Calculated properties

AgTlI2 (I4/mcm), at 1 GPa / GGA-PBEsol (remark: without LO-TO splitting) / highest optical phonon frequency at Γ 142 cm^-1